{"compound": "bilayer CdI2 (parallel, AbC BcA stacking)", "system": "atomic planes listed from the bottom, A/B/C for anions and a/b/c for cations", "method": "rev-vdW-DF2", "remark": "not checked against measurements", "interlayer shear frequency ω_S in the rigid-layer model [1/cm]": 11.3, "rigid-layer LBM frequency [1/cm]": 22.4}